Calculated properties

a-SiO2 (4.1 OH/nm²), reaction O-H* + HfCl4 → O-HfCl3* + HCl at a full inhibitor layer of phenol (bound by phenol + OH* → C6H5O* + H2O; 4.1 per nm²), less one molecule per cell,, A = 1.45 nm², P = 10 Pa by transition-state theory on rev-vdW-DF2//r²SCAN+rVV10 (remark: not checked against measurements; one patch of a glass that a learned potential made; the slab has a lower form; with estimated vibrations) => Arrhenius activation energy of the surface reaction starting from the adsorbed state at 250 °C 1.28 eV, common logarithm of the forward reaction rate coefficient (per second, from the adsorbed state) at 250 °C -1.0, base-10 logarithm of the reverse rate coefficient in s⁻¹ at 250 °C 7.9, log10 of the reaction probability at 250 °C -13.5
clean Rh(111), reaction [C4H9S]* + MoO2Cl2 → Cl* + [C4H9S]MoO2Cl at a full inhibitor layer of butanethiol (bound by BuSH → C4H9S* + ½ H2; 7.0 per nm²), less one molecule per cell,, A = 0.99 nm², P = 10 Pa by transition-state theory on optB88-vdW//r²SCAN+rVV10 (remark: not checked against measurements; from a constrained structure, not a true saddle; its electronic state is in doubt; r2SCAN+rVV10's magnetism here may be an artefact; the reference layer relaxed to a lower form; the top may be a constrained point on the way into the layer; with estimated vibrations) => Arrhenius activation energy of the surface reaction starting from the adsorbed state at 400 °C 1.93 eV, common logarithm of the forward reaction rate coefficient (per second, from the adsorbed state) at 400 °C -1.9, base-10 logarithm of the reverse rate coefficient in s⁻¹ at 400 °C 11.9, log10 of the reaction probability at 400 °C -13.3
pristine (100) surface of TiN, reaction MoCl5 → MoCl4* + Cl* at a full inhibitor layer of ethanethiol (bound by EtSH → C2H5S* + ½ H2; 5.0 per nm²), less one molecule per cell,, A = 1.78 nm², P = 10 Pa by transition-state theory on r²SCAN+rVV10 (remark: not checked against measurements; from a constrained structure, not a true saddle; with estimated vibrations) => Arrhenius activation energy of the surface reaction starting from the adsorbed state at 400 °C 0.77 eV, log10 of the prefactor of the reaction from the adsorbed state in s⁻¹ at 400 °C 13.2, common logarithm of the forward reaction rate coefficient (per second, from the adsorbed state) at 400 °C 7.5, base-10 logarithm of the reverse rate coefficient in s⁻¹ at 400 °C 9.3, log10 of the forward turnover frequency in s⁻¹ at 400 °C, neglecting the reverse reaction 4.1
clean Pt(111), reaction C6H9* + H2O → hexyne + OH* at a full inhibitor layer of 3-hexyne (bound by hexyne → C6H9* + ½ H2; 3.0 per nm²), A = 1.67 nm², P = 10 Pa by transition-state theory on optB88-vdW//r²SCAN+rVV10 (remark: r2SCAN+rVV10 missed its lab check on layers' densities and losses) => Arrhenius activation energy of the surface reaction starting from the adsorbed state at 250 °C 1.70 eV, common logarithm of the forward reaction rate coefficient (per second, from the adsorbed state) at 250 °C -6.3, base-10 logarithm of the reverse rate coefficient in s⁻¹ at 250 °C 2.4, Arrhenius activation energy for desorption of the gaseous product at 250 °C 1.63 eV, base-10 logarithm of the product desorption rate constant in s⁻¹ at 250 °C 5.1, log10 of the reaction probability at 250 °C -18.4
Si(100)-(2×1), with one H on each dimer atom, reaction Si-H* + MoO2Cl2 → Si-MoO2Cl* + HCl (with one of its O inserted into a bond of the surface), 1.18 nm² cell, gas at 10 Pa by transition-state theory on r²SCAN+rVV10 (remark: this method missed its lab check on sticking probabilities; a lower, reacted state exists; a spin crossing wasn't calculated; a structure isn't fully relaxed; other bonds change too; the saddle may be that of another motion; with estimated vibrations) => Arrhenius activation energy of the surface reaction starting from the adsorbed state at 250 °C 1.08 eV, log10 of the prefactor of the reaction from the adsorbed state in s⁻¹ at 250 °C 12.9, common logarithm of the forward reaction rate coefficient (per second, from the adsorbed state) at 250 °C 2.5, base-10 logarithm of the reverse rate coefficient in s⁻¹ at 250 °C 8.0, log10 of the reaction probability at 250 °C -10.8
clean (001) surface of C54-type TiSi2, reaction C2H3O2* + H2 → AcOH + H* at a full inhibitor layer of acetic acid (bound by AcOH → C2H3O2* + H*; 3.2 per nm²), A = 1.57 nm², P = 10 Pa by transition-state theory on r²SCAN+rVV10 (remark: this method missed its lab check on layers' densities and losses; other bonds change too; the saddle covers only part of the step; the slab has a lower form) => Arrhenius activation energy of the surface reaction starting from the adsorbed state at 250 °C 0.94 eV, log10 of the prefactor of the reaction from the adsorbed state in s⁻¹ at 250 °C 11.5, common logarithm of the forward reaction rate coefficient (per second, from the adsorbed state) at 250 °C 2.4, base-10 logarithm of the reverse rate coefficient in s⁻¹ at 250 °C 10.9, log10 of the reaction probability at 250 °C -12.1
amorphous HfO2 with 6.7 OH per nm², reaction [C2H4S2]H* + Hf(NMe2)4 → [C2H4S2]Hf(NMe2)3* + HNMe2 (Hf(NMe2)4 = tetrakis(dimethylamido)hafnium) at a full inhibitor layer of 1,2-ethanedithiol (bound by ethanedithiol + OH* → C2H5S2* + H2O; 3.3 per nm²), 1.19 nm² cell, gas at 10 Pa by transition-state theory on HSE06-D3(BJ)//r²SCAN+rVV10 (remark: not checked against measurements; one patch of a glass that a learned potential made; with estimated vibrations) => Arrhenius activation energy of the surface reaction starting from the adsorbed state at 250 °C 0.31 eV, common logarithm of the forward reaction rate coefficient (per second, from the adsorbed state) at 250 °C 10.1, base-10 logarithm of the reverse rate coefficient in s⁻¹ at 250 °C 7.2, log10 of the reaction probability at 250 °C -2.2
hydroxylated (0001) surface of hexagonal La2O3 with 10.0 OH groups per nm², reaction Ru(tmm)(CO)3 → RuC7H6O3* (in which the surface's O-H bond parts; Ru(tmm)(CO)3 = tricarbonyl(trimethylenemethane)ruthenium) at a full inhibitor layer of aniline (bound by aniline + OH* → C6H6N* + H2O; 3.3 per nm²), A = 1.20 nm², P = 10 Pa by transition-state theory on rev-vdW-DF2//r²SCAN+rVV10 (remark: not checked against measurements; the inhibitors move aside, over an unknown barrier; the slab has a lower form; the surface has many forms, and lower ones may exist; with estimated vibrations) => Arrhenius activation energy of the surface reaction starting from the adsorbed state at 250 °C 1.87 eV, common logarithm of the forward reaction rate coefficient (per second, from the adsorbed state) at 250 °C -5.7, log10 of the reaction probability at 250 °C -18.3
wurtzite-type CoO(0001) surface with a bridging OH coverage of 5.7 nm⁻² (model of the native oxide of Co), reaction HfCl4 → HfCl3* + Cl* at a full inhibitor layer of (dimethylamino)trimethylsilane (bound by SiMe3(NMe2) + H* → SiC3H9* + C2H7N; 2.8 per nm²), less one molecule per cell,, A = 1.40 nm², P = 10 Pa by transition-state theory on rev-vdW-DF2//r²SCAN+rVV10 (remark: not checked against measurements; this method nearly closes the oxide's gap; with estimated vibrations) => Arrhenius activation energy of the surface reaction starting from the adsorbed state at 250 °C 0.27 eV, common logarithm of the forward reaction rate coefficient (per second, from the adsorbed state) at 250 °C 10.5, base-10 logarithm of the reverse rate coefficient in s⁻¹ at 250 °C 9.3, log10 of the forward turnover frequency in s⁻¹ at 250 °C, neglecting the reverse reaction 4.1
clean Mo(110), reaction MoO2Cl2 → MoO2Cl2* (between the inhibitors) at a full inhibitor layer of CF3C2H4SH (bound by CF3C2H4SH → C3H4SF3* + ½ H2; 5.9 per nm²), less one molecule per cell,, A = 1.54 nm², P = 10 Pa by transition-state theory on optB88-vdW//r²SCAN+rVV10 (remark: not checked against measurements; from a constrained structure, not a true saddle; the reference layer relaxed to a lower form; the top may be a constrained point on the way into the layer; with estimated vibrations) => Arrhenius activation energy of the surface reaction starting from the adsorbed state at 400 °C 0.68 eV, common logarithm of the forward reaction rate coefficient (per second, from the adsorbed state) at 400 °C 7.1, base-10 logarithm of the reverse rate coefficient in s⁻¹ at 400 °C -6.9, log10 of the reaction probability at 400 °C -6.5
clean Co(0001), reaction CoCp2 → C10H9Co* + H* (by C-H scission; CoCp2 = bis(cyclopentadienyl)cobalt) at a full inhibitor layer of acetic acid (bound by AcOH → C2H3O2* + ½ H2; 6.8 per nm²), A = 1.47 nm², P = 10 Pa by transition-state theory on optB88-vdW//r²SCAN+rVV10 (remark: not checked against measurements; an unconfirmed saddle; its electronic state is in doubt; the inhibitors move aside, over an unknown barrier; with estimated vibrations) => Arrhenius activation energy of the surface reaction starting from the adsorbed state at 250 °C 2.52 eV, common logarithm of the forward reaction rate coefficient (per second, from the adsorbed state) at 250 °C -13.1, base-10 logarithm of the reverse rate coefficient in s⁻¹ at 250 °C 6.5, log10 of the reaction probability at 250 °C -26.5
hydroxylated monoclinic ZrO2 (-111) surface with a bridging OH density of 4.5 nm⁻², reaction Ru(acac)2(CO)2 → Ru(acac)(CO)2* + acac* (Ru(acac)2(CO)2 = bis(acetylacetonato)dicarbonylruthenium), A = 1.33 nm², P = 10 Pa by transition-state theory on HSE06-D3(BJ)//r²SCAN+rVV10 (remark: r2SCAN+rVV10 missed its lab check on sticking probabilities; a higher saddle may lie on the way; crowded by its periodic images; includes a rearrangement of the surface; the adsorbed molecule has a nearly broken bond) => Arrhenius activation energy of the surface reaction starting from the adsorbed state at 250 °C 1.26 eV, common logarithm of the forward reaction rate coefficient (per second, from the adsorbed state) at 250 °C 1.9, log10 of the forward turnover frequency in s⁻¹ at 250 °C, neglecting the reverse reaction 1.9
disordered RuO2 layer on Ru(0001), with 3.8 OH per nm² (a model of ruthenium's native oxide), reaction Ru(EtCp)2 → C14H17Ru* + H* (by C-H scission; Ru(EtCp)2 = bis(ethylcyclopentadienyl)ruthenium) at a full inhibitor layer of acetic acid (bound by AcOH + OH* → C2H3O2* + H2O; 3.8 per nm²), 1.57 nm² cell, gas at 10 Pa by transition-state theory on rev-vdW-DF2//r²SCAN+rVV10 (remark: not checked against measurements; an unconfirmed saddle; its electronic state is in doubt; one patch of a glass that a learned potential made; with estimated vibrations) => Arrhenius activation energy of the surface reaction starting from the adsorbed state at 250 °C 1.79 eV, common logarithm of the forward reaction rate coefficient (per second, from the adsorbed state) at 250 °C -3.7, base-10 logarithm of the reverse rate coefficient in s⁻¹ at 250 °C 6.9, log10 of the forward turnover frequency in s⁻¹ at 250 °C, neglecting the reverse reaction -10.0
bare W(110), reaction [C8H18O3P]H* + Hf(NMe2)4 → [C8H18O3P]Hf(NMe2)3* + HNMe2 (Hf(NMe2)4 = tetrakis(dimethylamido)hafnium) at a full inhibitor layer of octylphosphonic acid (bound by OctPO3H2 → PC8H18O3* + ½ H2; 5.4 per nm²), 1.48 nm² cell, gas at 10 Pa by transition-state theory on optB88-vdW//r²SCAN+rVV10 (remark: not checked against measurements; from a constrained structure, not a true saddle; with estimated vibrations) => Arrhenius activation energy of the surface reaction starting from the adsorbed state at 250 °C 9.03 eV, common logarithm of the forward reaction rate coefficient (per second, from the adsorbed state) at 250 °C -78.4, log10 of the reaction probability at 250 °C -90.6
amorphous Si3N4 with 4.3 NH2 and 4.3 NH per nm², reaction N-H* + Ru(EtCp)2 → N-Ru(EtCp)* + EtCpH (Ru(EtCp)2 = bis(ethylcyclopentadienyl)ruthenium) at a full inhibitor layer of (3-aminopropyl)triethoxysilane (bound by APTES → SiC9H22NO3* + H*; 1.7 per nm²), less one molecule per cell,, 1.16 nm² cell, gas at 10 Pa by transition-state theory on HSE06-D3(BJ)//r²SCAN+rVV10 (remark: not checked against measurements; an unconfirmed saddle; its edge-sharing tetrahedra may be unusually reactive; one patch of a glass that a learned potential made; the slab has a lower form; with estimated vibrations) => Arrhenius activation energy of the surface reaction starting from the adsorbed state at 250 °C 2.63 eV, common logarithm of the forward reaction rate coefficient (per second, from the adsorbed state) at 250 °C -12.4, base-10 logarithm of the reverse rate coefficient in s⁻¹ at 250 °C 10.5, log10 of the reaction probability at 250 °C -19.7
amorphous MoO3 with 4.1 OH per nm² (a model of molybdenum's native oxide), carrying the product of O-H* + Ru(tmm)(CO)3 → O-Ru(CO)3(tmm·H)*, reaction Ru(CO)3(tmm·H)* + H2 → Ru(CO)2(tmm·H)(H2)* + CO, A = 1.46 nm², P = 10 Pa by transition-state theory on optB88-vdW//r²SCAN+rVV10 (remark: not checked against measurements; one patch of a glass that a learned potential made; the ligand could probably leave far faster unaided; with estimated vibrations) => Arrhenius activation energy of the surface reaction starting from the adsorbed state at 250 °C 1.47 eV, common logarithm of the forward reaction rate coefficient (per second, from the adsorbed state) at 250 °C -0.7, base-10 logarithm of the reverse rate coefficient in s⁻¹ at 250 °C 9.3, log10 of the reaction probability at 250 °C -12.1
clean WC(0001) (W-terminated), reaction Hf(NMe2)4 → C8H23HfN4* + H* (by C-H scission; Hf(NMe2)4 = tetrakis(dimethylamido)hafnium) at a full inhibitor layer of (dimethylamino)trimethylsilane (bound by SiMe3(NMe2) → SiC4H12N* + CH3*; 1.1 per nm²), A = 0.88 nm², P = 10 Pa by transition-state theory on rev-vdW-DF2//r²SCAN+rVV10 (remark: not checked against measurements; from a constrained structure, not a true saddle; with estimated vibrations) => Arrhenius activation energy of the surface reaction starting from the adsorbed state at 250 °C 0.46 eV, common logarithm of the forward reaction rate coefficient (per second, from the adsorbed state) at 250 °C 3.9, log10 of the reaction probability at 250 °C -7.8
a-Ta2O5 (4.7 OH/nm²), reaction O-H* + MoCl5 → O-MoCl4* + HCl at a full inhibitor layer of trimethoxy(propyl)silane (bound by Si(nPr)(OMe)3 + H* → SiC5H13O2* + CH4O; 1.6 per nm²), less one molecule per cell,, A = 1.27 nm², P = 10 Pa by transition-state theory on optB88-vdW//r²SCAN+rVV10 (remark: not checked against measurements; one patch of a glass that a learned potential made; the slab has a lower form; with estimated vibrations) => Arrhenius activation energy of the surface reaction starting from the adsorbed state at 400 °C 0.49 eV, common logarithm of the forward reaction rate coefficient (per second, from the adsorbed state) at 400 °C 9.6, base-10 logarithm of the reverse rate coefficient in s⁻¹ at 400 °C 9.0, log10 of the reaction probability at 400 °C 0.0
bare CoSi2(111) slab with a Si-Co-Si top trilayer, reaction MoF6 → MoF5* + F*, A = 1.10 nm², P = 10 Pa by transition-state theory on optB88-vdW//r²SCAN+rVV10 (remark: r2SCAN+rVV10 missed its lab check on sticking probabilities; a higher saddle may lie on the way; a lower path may exist; a structure isn't fully relaxed; includes a rearrangement of the surface; other bonds change too; the adsorbed molecule has a nearly broken bond; the saddle covers only part of the step; the saddle may be that of another motion) => Arrhenius activation energy of the surface reaction starting from the adsorbed state at 250 °C 0.03 eV, common logarithm of the forward reaction rate coefficient (per second, from the adsorbed state) at 250 °C 12.7, log10 of the forward turnover frequency in s⁻¹ at 250 °C, neglecting the reverse reaction 4.2
clean Ru(0001), reaction Hf(NMe2)4 → C8H23HfN4* + H* (by C-H scission; Hf(NMe2)4 = tetrakis(dimethylamido)hafnium) at a full inhibitor layer of phenol (bound by phenol → C6H5O* + ½ H2; 2.5 per nm²), A = 1.57 nm², P = 10 Pa by transition-state theory on r²SCAN+rVV10 (remark: not checked against measurements; with estimated vibrations) => Arrhenius activation energy of the surface reaction starting from the adsorbed state at 250 °C 0.69 eV, log10 of the prefactor of the reaction from the adsorbed state in s⁻¹ at 250 °C 8.6, common logarithm of the forward reaction rate coefficient (per second, from the adsorbed state) at 250 °C 1.9, base-10 logarithm of the reverse rate coefficient in s⁻¹ at 250 °C 5.8, log10 of the reaction probability at 250 °C -9.3
a-Al2O3 (7.2 OH/nm²), reaction C6H15OSi* + H2 → C6H16OSi + H* at a full inhibitor layer of butyl(dimethylamino)dimethylsilane (bound by SiMe2(nBu)(NMe2) + H* → SiC6H15* + C2H7N; 2.7 per nm²), A = 1.11 nm², P = 10 Pa by transition-state theory on optB88-vdW//r²SCAN+rVV10 (remark: r2SCAN+rVV10 missed its lab check on layers' densities and losses; one patch of a glass that a learned potential made; the slab has a lower form) => Arrhenius activation energy of the surface reaction starting from the adsorbed state at 250 °C 1.92 eV, common logarithm of the forward reaction rate coefficient (per second, from the adsorbed state) at 250 °C -6.9, base-10 logarithm of the reverse rate coefficient in s⁻¹ at 250 °C 12.8, log10 of the reaction probability at 250 °C -21.3
amorphous TiO2 with an OH density of 4.1 nm⁻² and an adsorbed O-Ru(cymene)(chd·H)* left by O-H* + Ru(cymene)(chd), reaction Ru(cymene)(chd·H)* + H2 → RuH(cymene)* + chd·H2, A = 1.46 nm², P = 10 Pa by transition-state theory on HSE06-D3(BJ)//r²SCAN+rVV10 (remark: not checked against measurements; a lower path may exist; an approximate top, which may be no true saddle; one patch of a glass that a learned potential made) => Arrhenius activation energy of the surface reaction starting from the adsorbed state at 250 °C 0.96 eV, common logarithm of the forward reaction rate coefficient (per second, from the adsorbed state) at 250 °C 1.3, base-10 logarithm of the reverse rate coefficient in s⁻¹ at 250 °C 5.8, log10 of the reaction probability at 250 °C -11.6
amorphous WO3 with 4.1 OH/nm² (model of the native oxide on W), reaction O-H* + Ru(EtCp)2 → O-Ru(EtCp)* + EtCpH (Ru(EtCp)2 = bis(ethylcyclopentadienyl)ruthenium) at a full inhibitor layer of 3-hexyne (bound by hexyne + H* → C6H11*; 2.7 per nm²), less one molecule per cell,, A = 1.46 nm², P = 10 Pa by transition-state theory on optB88-vdW//r²SCAN+rVV10 (remark: not checked against measurements; from a constrained structure, not a true saddle; one patch of a glass that a learned potential made; with estimated vibrations) => Arrhenius activation energy of the surface reaction starting from the adsorbed state at 250 °C 2.02 eV, common logarithm of the forward reaction rate coefficient (per second, from the adsorbed state) at 250 °C -6.3, log10 of the reaction probability at 250 °C -13.6
bare Cu(111), reaction Mo(PhEt)2 → C16H19Mo* + H* (by C-H scission; Mo(PhEt)2 = bis(ethylbenzene)molybdenum), 1.48 nm² cell, gas at 10 Pa by transition-state theory on optB88-vdW//r²SCAN+rVV10 (remark: r2SCAN+rVV10 missed its lab check on sticking probabilities; crowded by its periodic images; the adsorbed molecule is an ion; the path was followed in a higher electronic state; the saddle may be that of another motion; with estimated vibrations) => Arrhenius activation energy of the surface reaction starting from the adsorbed state at 250 °C 1.55 eV, common logarithm of the forward reaction rate coefficient (per second, from the adsorbed state) at 250 °C -1.7